Relaxed structures from a DFT study of Al on Zr's site at the coherent twin boundary through the cations on (111) in ZrN (Fm-3m)

They can include metastable forms and reference structures, such as a clean host or a free molecule. Learned potentials proposed many of the starting structures, and made any amorphous part.

A guest at one site (AlN126Zr125), relaxed in r2SCAN:
252
Lattice="9.7285 0 0 -4.8643 8.4252 0 0 0 37.2119" pbc="T T T"
Zr 1.627 0.939 1.289
Zr 4.859 0.939 1.289
Zr 8.107 0.941 1.292
Zr 0 3.744 1.288
Zr 3.243 3.738 1.289
Zr 6.485 3.744 1.288
Zr -1.621 6.553 1.288
Zr 1.618 6.551 1.292
Zr 4.868 6.551 1.292
N 0.005 1.869 2.606
N 3.243 1.872 2.606
N 6.481 1.869 2.606
N -1.621 4.681 2.6
N 1.626 4.678 2.606
N 4.859 4.678 2.606
N -3.243 7.495 2.606
N 0 7.495 2.606
N 3.243 7.489 2.585
Zr 3.243 0.008 3.924
Zr -1.621 2.809 3.919
Zr 1.629 2.804 3.924
Zr 4.857 2.804 3.924
Zr -3.243 5.617 3.919
Zr 0 5.617 3.919
Zr 3.243 5.642 3.91
Zr 1.643 8.413 3.91
Zr 4.843 8.413 3.91
N 8.107 0.942 5.265
N 1.71 0.987 5.315
N 4.776 0.987 5.315
N 3.243 3.642 5.315
N 0.003 3.743 5.264
N 6.483 3.743 5.264
N 1.616 6.55 5.265
N 4.87 6.55 5.265
N -1.621 6.556 5.264
Zr 0.017 1.871 6.57
Al 3.243 1.872 6.603
Zr 6.469 1.871 6.57
Zr -1.621 4.681 6.577
Zr 1.631 4.666 6.57
Zr 4.855 4.666 6.57
Zr -3.235 7.504 6.57
Zr -0.008 7.504 6.57
Zr 3.243 7.489 6.563
N 0.001 0.001 7.84
N 6.484 0.001 7.84
N 3.243 0.131 7.761
N 1.734 2.743 7.761
N 4.751 2.743 7.761
N -1.621 2.809 7.84
N -3.242 5.616 7.84
N -0.001 5.616 7.84
N 3.243 5.615 7.84
Zr 1.628 0.94 9.225
Zr 4.858 0.94 9.225
Zr 8.107 0.94 9.232
Zr -0.002 3.745 9.242
Zr 3.243 3.737 9.225
Zr 6.487 3.745 9.242
Zr -1.621 6.551 9.242
Zr 1.618 6.551 9.232
Zr 4.868 6.551 9.232
N 0.001 0.001 10.639
N 6.485 0.001 10.639
N -1.621 2.814 10.635
N 1.619 2.81 10.621
N 4.867 2.81 10.621
N -3.238 5.614 10.635
N -0.005 5.614 10.635
N 3.243 5.616 10.639
N -1.621 8.422 10.621
Zr 0 1.873 11.912
Zr 3.243 1.872 11.895
Zr 6.486 1.873 11.912
Zr -1.621 4.681 11.927
Zr 1.621 4.68 11.912
Zr 4.865 4.68 11.912
Zr -3.243 7.489 11.912
Zr 0 7.489 11.912
Zr 3.243 7.489 11.921
N 1.623 0.937 13.22
N 4.862 0.937 13.22
N 8.107 0.938 13.223
N 0.003 3.743 13.224
N 3.243 3.742 13.22
N 6.483 3.743 13.224
N -1.621 6.556 13.224
N 1.62 6.552 13.223
N 4.865 6.552 13.223
Zr 6.487 -0.001 14.577
Zr 9.728 -0.001 14.577
Zr 1.62 2.809 14.577
Zr 4.866 2.809 14.577
Zr 8.107 2.806 14.577
Zr 0.002 5.618 14.577
Zr 3.243 5.618 14.577
Zr 6.484 5.618 14.577
Zr -1.621 8.424 14.577
N 0.001 1.872 15.899
N 3.243 1.872 15.894
N 6.485 1.872 15.899
N -1.621 4.681 15.898
N 1.622 4.68 15.899
N 4.864 4.68 15.899
N -3.242 7.489 15.899
N -0.001 7.489 15.899
N 3.243 7.489 15.899
Zr 1.623 0.937 17.211
Zr 4.863 0.937 17.211
Zr 8.107 0.937 17.212
Zr 0 3.745 17.214
Zr 3.243 3.743 17.211
Zr 6.486 3.745 17.214
Zr -1.621 6.553 17.214
Zr 1.621 6.553 17.212
Zr 4.865 6.553 17.212
N 0 0 18.542
N 3.243 0 18.542
N 6.486 0 18.542
N -1.621 2.808 18.543
N 1.622 2.808 18.542
N 4.864 2.808 18.542
N -3.243 5.617 18.543
N 0 5.617 18.543
N 3.243 5.617 18.542
Zr 0 1.872 19.872
Zr 3.243 1.872 19.872
Zr 6.486 1.872 19.872
Zr -1.621 4.681 19.873
Zr 1.621 4.681 19.872
Zr 4.864 4.681 19.872
Zr -3.243 7.489 19.872
Zr 0 7.489 19.872
Zr 3.243 7.489 19.875
N 1.622 0.936 21.186
N 4.864 0.936 21.186
N 8.107 0.936 21.187
N 0 3.744 21.186
N 3.243 3.744 21.186
N 6.485 3.744 21.186
N -1.621 6.553 21.186
N 1.621 6.553 21.187
N 4.864 6.553 21.187
Zr 0 0 22.508
Zr 3.243 0 22.509
Zr 6.485 0 22.508
Zr -1.621 2.809 22.509
Zr 1.621 2.809 22.509
Zr 4.865 2.809 22.509
Zr -3.242 5.616 22.509
Zr -0.001 5.616 22.509
Zr 3.243 5.616 22.508
N 0 1.872 23.862
N 3.243 1.872 23.862
N 6.485 1.872 23.862
N -1.621 4.681 23.862
N 1.622 4.681 23.862
N 4.864 4.681 23.862
N -3.243 7.49 23.862
N 0 7.49 23.862
N 3.243 7.489 23.862
Zr 1.621 0.936 25.171
Zr 4.864 0.936 25.171
Zr 8.107 0.937 25.171
Zr 0 3.745 25.171
Zr 3.243 3.745 25.171
Zr 6.486 3.745 25.171
Zr -1.621 6.552 25.171
Zr 1.621 6.553 25.171
Zr 4.865 6.553 25.171
N 0 0 26.453
N 3.243 0.001 26.453
N 6.485 0 26.453
N -1.621 2.809 26.453
N 1.622 2.808 26.453
N 4.864 2.808 26.453
N -3.242 5.617 26.453
N 0 5.617 26.453
N 3.243 5.617 26.453
Zr -0.001 1.872 27.857
Zr 3.243 1.872 27.858
Zr 6.486 1.872 27.857
Zr -1.621 4.681 27.856
Zr 1.621 4.681 27.857
Zr 4.864 4.681 27.857
Zr -3.243 7.489 27.857
Zr 0 7.489 27.857
Zr 3.243 7.489 27.856
N -0.001 0 29.259
N 3.243 0 29.261
N 6.486 0 29.259
N -1.621 2.809 29.259
N 1.621 2.809 29.261
N 4.865 2.809 29.261
N -3.243 5.617 29.259
N 0 5.617 29.259
N 3.243 5.617 29.259
Zr 1.619 0.935 30.537
Zr 4.867 0.935 30.537
Zr 8.107 0.938 30.54
Zr -0.001 3.745 30.539
Zr 3.243 3.747 30.537
Zr 6.486 3.745 30.539
Zr -1.621 6.552 30.539
Zr 1.62 6.552 30.54
Zr 4.866 6.552 30.54
N 0.003 1.871 31.849
N 6.483 1.871 31.849
N 1.624 4.679 31.849
N 4.862 4.679 31.849
N -3.243 7.492 31.849
N 0 7.492 31.849
N 3.243 7.489 31.849
N 3.243 1.872 31.851
N -1.621 4.681 31.853
Zr 0 0 33.205
Zr 6.485 0 33.205
Zr 1.616 2.811 33.206
Zr 4.869 2.811 33.206
Zr 8.107 2.805 33.204
Zr 0.003 5.618 33.204
Zr 3.243 5.616 33.205
Zr 6.483 5.618 33.204
Zr -1.621 8.419 33.206
N 1.622 0.937 34.522
N 4.863 0.937 34.522
N 8.107 0.939 34.526
N -0.001 3.745 34.527
N 3.243 3.743 34.522
N 6.487 3.745 34.527
N -1.621 6.551 34.527
N 1.619 6.551 34.526
N 4.867 6.551 34.526
Zr 0.001 1.871 35.839
Zr 3.243 1.872 35.84
Zr 6.484 1.871 35.839
Zr -1.621 4.681 35.84
Zr 1.623 4.68 35.839
Zr 4.862 4.68 35.839
Zr -3.243 7.491 35.839
Zr 0 7.491 35.839
Zr 3.243 7.489 35.827
N 1.619 2.81 37.168
N 4.866 2.81 37.168
N 8.107 2.806 37.165
N 0.002 5.618 37.165
N 3.243 5.619 37.172
N 6.484 5.618 37.165
N -1.621 8.423 37.168
N 1.624 8.424 37.172
N 4.862 8.424 37.172

A guest at one site (AlN126Zr125), relaxed in r2SCAN:
252
Lattice="9.7285 0 0 -4.8643 8.4252 0 0 0 37.2119" pbc="T T T"
Zr 1.612 0.93 1.288
Zr 4.864 0.941 1.289
Zr 8.117 0.93 1.288
Zr 3.247 3.742 1.289
Zr 6.482 3.742 1.289
Zr 0 3.754 1.281
Zr -1.614 6.548 1.281
Zr 1.614 6.548 1.281
Zr 4.864 6.564 1.288
N 3.236 1.868 2.59
N 6.492 1.868 2.59
N -1.616 4.684 2.585
N 1.616 4.684 2.585
N 4.864 4.688 2.59
N 0 7.483 2.585
N 0 1.742 2.691
N -3.356 7.554 2.691
N 3.356 7.554 2.691
Al 0 0 3.914
Zr 3.248 0.001 3.902
Zr 6.48 0.001 3.902
Zr -1.625 2.813 3.902
Zr 1.625 2.813 3.902
Zr 4.864 2.808 3.904
Zr -3.241 5.612 3.902
Zr 0 5.617 3.91
Zr 3.241 5.612 3.902
N 1.52 0.878 5.173
N 8.208 0.878 5.173
N 0 3.735 5.25
N -1.63 6.558 5.25
N 1.63 6.558 5.25
N 4.864 6.67 5.173
N 4.864 0.941 5.254
N 3.247 3.742 5.254
N 6.481 3.742 5.254
Zr 0 1.866 6.554
Zr 3.258 1.881 6.553
Zr 6.471 1.881 6.553
Zr -1.619 4.682 6.551
Zr 1.619 4.682 6.551
Zr 4.864 4.663 6.553
Zr -3.248 7.492 6.554
Zr 0 7.487 6.551
Zr 3.248 7.492 6.554
N 0 0 7.828
N 3.24 0.002 7.821
N 6.488 0.002 7.821
N 1.622 2.805 7.821
N 4.864 2.808 7.832
N 8.106 2.805 7.821
N 0 5.617 7.833
N 3.246 5.618 7.821
N 6.482 5.618 7.821
Zr 1.621 0.936 9.227
Zr 4.864 0.937 9.228
Zr 8.108 0.936 9.227
Zr 0 3.744 9.228
Zr 3.244 3.744 9.228
Zr 6.485 3.744 9.228
Zr -1.622 6.553 9.228
Zr 1.622 6.553 9.228
Zr 4.864 6.553 9.227
N 0 0 10.631
N 3.242 -0.001 10.63
N 6.487 -0.001 10.63
N -1.621 2.808 10.63
N 1.621 2.808 10.63
N 4.864 2.808 10.633
N -3.243 5.618 10.63
N 0 5.617 10.633
N 3.243 5.618 10.63
Zr 0 1.873 11.917
Zr 3.244 1.873 11.916
Zr 6.484 1.873 11.916
Zr -1.622 4.68 11.918
Zr 1.622 4.68 11.918
Zr 4.864 4.679 11.916
Zr -3.242 7.489 11.917
Zr 0 7.489 11.918
Zr 3.242 7.489 11.917
N 1.621 0.936 13.224
N 4.864 0.936 13.225
N 8.107 0.936 13.224
N 0 3.745 13.224
N 3.242 3.745 13.225
N 6.486 3.745 13.225
N -1.621 6.552 13.224
N 1.621 6.552 13.224
N 4.864 6.553 13.224
Zr 0 0 14.577
Zr 3.243 0 14.577
Zr 6.486 0 14.577
Zr -1.622 2.808 14.577
Zr 1.622 2.808 14.577
Zr 4.864 2.808 14.576
Zr -3.243 5.617 14.577
Zr 0 5.617 14.579
Zr 3.243 5.617 14.577
N 0 1.872 15.901
N 3.243 1.872 15.901
N 6.485 1.872 15.901
N -1.622 4.681 15.901
N 1.622 4.681 15.901
N 4.864 4.68 15.901
N -3.243 7.489 15.901
N 0 7.489 15.901
N 3.243 7.489 15.901
Zr 1.621 0.936 17.214
Zr 4.864 0.936 17.214
Zr 8.107 0.936 17.214
Zr 0 3.744 17.215
Zr 3.242 3.745 17.214
Zr 6.486 3.745 17.214
Zr -1.622 6.553 17.215
Zr 1.622 6.553 17.215
Zr 4.864 6.553 17.214
N 0 0 18.545
N 3.243 0 18.545
N 6.485 0 18.545
N -1.622 2.809 18.545
N 1.622 2.809 18.545
N 4.864 2.808 18.545
N -3.243 5.616 18.545
N 0 5.617 18.545
N 3.243 5.616 18.545
Zr 0 1.872 19.875
Zr 3.243 1.872 19.875
Zr 6.486 1.872 19.875
Zr -1.622 4.68 19.876
Zr 1.622 4.68 19.876
Zr 4.864 4.681 19.875
Zr -3.243 7.489 19.875
Zr 0 7.49 19.876
Zr 3.243 7.489 19.875
N 1.621 0.936 21.189
N 4.864 0.936 21.189
N 8.107 0.936 21.189
N 0 3.744 21.189
N 3.243 3.745 21.189
N 6.486 3.745 21.189
N -1.622 6.553 21.189
N 1.621 6.553 21.189
N 4.864 6.553 21.189
Zr 0 0 22.512
Zr 3.243 0 22.512
Zr 6.486 0 22.512
Zr -1.621 2.808 22.512
Zr 1.621 2.808 22.512
Zr 4.864 2.808 22.512
Zr -3.243 5.617 22.512
Zr 0 5.617 22.512
Zr 3.243 5.617 22.512
N 0 1.872 23.866
N 3.243 1.872 23.865
N 6.486 1.872 23.865
N -1.621 4.681 23.866
N 1.621 4.681 23.866
N 4.864 4.681 23.865
N -3.243 7.489 23.866
N 0 7.489 23.866
N 3.243 7.489 23.866
Zr 1.622 0.936 25.175
Zr 4.864 0.937 25.174
Zr 8.107 0.936 25.175
Zr 0 3.744 25.175
Zr 3.244 3.744 25.174
Zr 6.485 3.744 25.174
Zr -1.622 6.553 25.175
Zr 1.622 6.553 25.175
Zr 4.864 6.553 25.175
N 0 0 26.456
N 3.243 0 26.457
N 6.486 0 26.457
N -1.621 2.808 26.457
N 1.621 2.808 26.457
N 4.864 2.808 26.457
N -3.243 5.617 26.457
N 0 5.617 26.457
N 3.243 5.617 26.457
Zr 0 1.872 27.86
Zr 3.242 1.872 27.859
Zr 6.486 1.872 27.859
Zr -1.622 4.681 27.861
Zr 1.622 4.681 27.861
Zr 4.864 4.681 27.859
Zr -3.243 7.489 27.86
Zr 0 7.489 27.861
Zr 3.243 7.489 27.86
N 0 0 29.268
N 3.244 -0.001 29.263
N 6.485 -0.001 29.263
N -1.621 2.809 29.263
N 1.621 2.809 29.263
N 4.864 2.808 29.263
N -3.242 5.616 29.263
N 0 5.617 29.266
N 3.242 5.616 29.263
Zr 1.626 0.939 30.541
Zr 4.864 0.937 30.546
Zr 8.103 0.939 30.541
Zr 0 3.745 30.544
Zr 3.243 3.744 30.546
Zr 6.485 3.744 30.546
Zr 4.864 6.548 30.541
Zr -1.621 6.553 30.544
Zr 1.621 6.553 30.544
N 0 1.869 31.854
N 3.239 1.87 31.856
N 6.489 1.87 31.856
N -1.623 4.68 31.852
N 1.623 4.68 31.852
N 4.864 4.685 31.856
N -3.245 7.491 31.854
N 0 7.491 31.852
N 3.245 7.491 31.854
Zr 0 0 33.214
Zr -1.62 2.814 33.208
Zr 1.62 2.814 33.208
Zr 4.864 2.808 33.206
Zr -3.237 5.615 33.208
Zr 0 5.617 33.206
Zr 3.237 5.615 33.208
Zr -1.617 8.421 33.208
Zr 1.617 8.421 33.208
N 1.623 0.937 34.524
N 4.864 0.941 34.53
N 8.106 0.937 34.524
N 0 3.739 34.533
N 3.247 3.742 34.53
N 6.482 3.742 34.53
N -1.626 6.556 34.533
N 1.626 6.556 34.533
N 4.864 6.551 34.524
Zr 0 1.868 35.85
Zr 3.233 1.867 35.848
Zr 6.495 1.867 35.848
Zr -1.623 4.68 35.84
Zr 1.623 4.68 35.84
Zr 4.864 4.692 35.848
Zr -3.247 7.491 35.85
Zr 0 7.49 35.84
Zr 3.247 7.491 35.85
N 0 0 37.172
N -1.619 2.813 37.176
N 1.619 2.813 37.176
N 4.864 2.808 37.158
N -3.238 5.616 37.176
N 0 5.617 37.179
N 3.238 5.616 37.176
N -1.618 8.421 37.176
N 1.618 8.421 37.176

A guest at one site (AlN126Zr125), relaxed in r2SCAN:
252
Lattice="9.7285 0 0 -4.8643 8.4252 0 0 0 37.2119" pbc="T T T"
Zr 1.622 0.937 1.284
Zr 4.866 0.935 1.277
Zr 8.107 0.935 1.277
Zr 0.002 3.747 1.277
Zr 3.243 3.747 1.277
Zr 6.487 3.745 1.279
Zr -1.619 6.553 1.277
Zr 1.622 6.553 1.275
Zr 4.863 6.553 1.277
N 0 1.873 2.591
N 3.245 1.873 2.591
N 6.487 1.875 2.595
N -1.622 4.68 2.595
N 1.622 4.681 2.597
N 4.867 4.68 2.595
N -3.242 7.488 2.591
N 0.001 7.49 2.597
N 3.244 7.49 2.597
Zr 0.003 0.002 3.919
Zr 3.242 0.002 3.919
Zr 6.487 0.003 3.92
Zr -1.614 2.805 3.921
Zr 1.622 2.807 3.919
Zr 4.859 2.805 3.921
Zr -3.242 5.625 3.921
Zr -0.001 5.616 3.92
Zr 3.246 5.616 3.92
N 1.622 0.937 5.256
N 4.867 0.934 5.266
N 8.106 0.934 5.266
N 0.002 3.748 5.266
N 3.242 3.748 5.266
N 6.487 3.745 5.258
N -1.617 6.553 5.266
N 1.622 6.553 5.265
N 4.862 6.553 5.266
Zr 0.012 1.867 6.574
Zr 3.233 1.867 6.574
Zr 6.487 1.873 6.573
Zr -1.62 4.681 6.573
Zr 1.622 4.685 6.573
Zr 4.865 4.681 6.573
Zr -3.242 7.502 6.574
Zr 0.005 7.488 6.573
Zr 3.24 7.487 6.573
N 0.068 0.039 7.887
N 3.177 0.039 7.887
N 6.487 0.004 7.856
N 1.622 2.732 7.887
N -1.616 2.806 7.854
N 4.861 2.806 7.854
N -3.242 5.623 7.854
N -0.002 5.616 7.856
N 3.247 5.616 7.856
Al 1.622 0.936 9.247
Zr 4.861 0.93 9.247
Zr 8.113 0.93 9.247
Zr 0.009 3.744 9.247
Zr 3.235 3.745 9.247
Zr 6.487 3.745 9.247
Zr -1.617 6.561 9.247
Zr 1.622 6.553 9.247
Zr 4.862 6.561 9.247
N 0.068 0.039 10.607
N 3.177 0.039 10.607
N 6.487 0.004 10.637
N 1.622 2.732 10.607
N -1.616 2.806 10.64
N 4.861 2.806 10.64
N -3.242 5.623 10.64
N -0.002 5.616 10.637
N 3.247 5.616 10.637
Zr 0.012 1.867 11.92
Zr 3.233 1.867 11.92
Zr 6.487 1.873 11.921
Zr -1.62 4.681 11.921
Zr 1.622 4.685 11.921
Zr 4.865 4.681 11.921
Zr -3.242 7.502 11.92
Zr 0.005 7.488 11.921
Zr 3.24 7.487 11.921
N 1.622 0.937 13.238
N 4.867 0.934 13.228
N 8.106 0.934 13.228
N 0.002 3.748 13.228
N 3.242 3.748 13.228
N 6.487 3.745 13.236
N -1.617 6.553 13.228
N 1.622 6.553 13.229
N 4.862 6.553 13.228
Zr 0.003 0.002 14.575
Zr 3.242 0.002 14.575
Zr 6.487 0.003 14.574
Zr -1.614 2.805 14.573
Zr 1.622 2.807 14.575
Zr 4.859 2.805 14.573
Zr -3.242 5.625 14.573
Zr -0.001 5.616 14.574
Zr 3.246 5.616 14.574
N 0 1.873 15.903
N 3.245 1.873 15.903
N 6.487 1.875 15.899
N -1.622 4.68 15.899
N 1.622 4.681 15.897
N 4.867 4.68 15.899
N -3.242 7.488 15.903
N 0.001 7.49 15.897
N 3.244 7.49 15.897
Zr 1.622 0.937 17.21
Zr 4.866 0.935 17.217
Zr 8.107 0.935 17.217
Zr 0.002 3.747 17.217
Zr 3.243 3.747 17.217
Zr 6.487 3.745 17.215
Zr -1.619 6.553 17.217
Zr 1.622 6.553 17.219
Zr 4.863 6.553 17.217
N 0.003 0.002 18.544
N 3.241 0.002 18.544
N 6.487 0.002 18.544
N -1.62 2.809 18.541
N 1.622 2.806 18.544
N 4.864 2.808 18.541
N -3.242 5.618 18.541
N -0.001 5.616 18.544
N 3.245 5.616 18.544
Zr -0.001 1.874 19.874
Zr 3.246 1.874 19.874
Zr 6.487 1.873 19.871
Zr -1.621 4.681 19.871
Zr 1.622 4.682 19.872
Zr 4.866 4.681 19.871
Zr -3.242 7.488 19.874
Zr 0.002 7.489 19.872
Zr 3.243 7.489 19.872
N 1.622 0.937 21.183
N 4.865 0.936 21.186
N 8.108 0.936 21.186
N 0.002 3.746 21.186
N 3.243 3.746 21.186
N 6.487 3.745 21.187
N -1.619 6.554 21.186
N 1.622 6.554 21.187
N 4.864 6.554 21.186
Zr 0.003 0.002 22.509
Zr 3.242 0.002 22.509
Zr 6.487 0.001 22.507
Zr -1.62 2.809 22.508
Zr 1.622 2.806 22.509
Zr 4.865 2.809 22.508
Zr -3.242 5.618 22.508
Zr 0 5.617 22.507
Zr 3.245 5.617 22.507
N 0 1.873 23.861
N 3.245 1.873 23.861
N 6.487 1.875 23.861
N -1.622 4.68 23.861
N 1.622 4.683 23.86
N 4.867 4.68 23.861
N -3.242 7.489 23.861
N 0.002 7.489 23.86
N 3.243 7.489 23.86
Zr 1.622 0.937 25.169
Zr 4.865 0.937 25.169
Zr 8.109 0.937 25.169
Zr 0.001 3.744 25.169
Zr 3.244 3.744 25.169
Zr 6.487 3.745 25.172
Zr -1.621 6.554 25.169
Zr 1.623 6.554 25.173
Zr 4.866 6.554 25.169
N 6.487 0 26.449
N -1.621 2.809 26.45
N 4.866 2.809 26.45
N -3.242 5.617 26.45
N 0.001 5.618 26.449
N 3.244 5.618 26.449
N 0.001 0.001 26.45
N 3.244 0.001 26.45
N 1.622 2.809 26.45
Zr 0.001 1.873 27.853
Zr 3.244 1.873 27.853
Zr 6.487 1.872 27.853
Zr -1.62 4.682 27.853
Zr 1.622 4.681 27.853
Zr 4.865 4.682 27.853
Zr -3.242 7.489 27.853
Zr 0.001 7.49 27.853
Zr 3.244 7.49 27.853
N 0.001 0.001 29.255
N 3.244 0.001 29.255
N 6.487 0 29.256
N -1.621 2.809 29.256
N 1.622 2.809 29.255
N 4.866 2.809 29.256
N -3.242 5.617 29.256
N 0.001 5.618 29.256
N 3.244 5.618 29.256
Zr 1.622 0.937 30.537
Zr 4.865 0.937 30.537
Zr 8.109 0.937 30.537
Zr 0.001 3.744 30.537
Zr 3.244 3.744 30.537
Zr 6.487 3.745 30.534
Zr -1.621 6.554 30.537
Zr 1.623 6.554 30.533
Zr 4.866 6.554 30.537
N 0 1.873 31.845
N 3.245 1.873 31.845
N 6.487 1.875 31.845
N -1.622 4.68 31.845
N 1.622 4.683 31.845
N 4.867 4.68 31.845
N -3.242 7.489 31.845
N 0.002 7.489 31.845
N 3.243 7.489 31.845
Zr 0.003 0.002 33.197
Zr 3.242 0.002 33.197
Zr 6.487 0.001 33.199
Zr -1.62 2.809 33.198
Zr 1.622 2.806 33.197
Zr 4.865 2.809 33.198
Zr -3.242 5.618 33.198
Zr 0 5.617 33.199
Zr 3.245 5.617 33.199
N 1.622 0.937 34.523
N 4.865 0.936 34.519
N 8.108 0.936 34.519
N 0.002 3.746 34.519
N 3.243 3.746 34.519
N 6.487 3.745 34.519
N -1.619 6.554 34.519
N 1.622 6.554 34.519
N 4.864 6.554 34.519
Zr -0.001 1.874 35.832
Zr 3.246 1.874 35.832
Zr 6.487 1.873 35.835
Zr -1.621 4.681 35.835
Zr 1.622 4.682 35.834
Zr 4.866 4.681 35.835
Zr -3.242 7.488 35.832
Zr 0.002 7.489 35.834
Zr 3.243 7.489 35.834
N 0.003 0.002 37.162
N 3.241 0.002 37.162
N 6.487 0.002 37.162
N -1.62 2.809 37.165
N 1.622 2.806 37.162
N 4.864 2.808 37.165
N -3.242 5.618 37.165
N -0.001 5.616 37.162
N 3.245 5.616 37.162
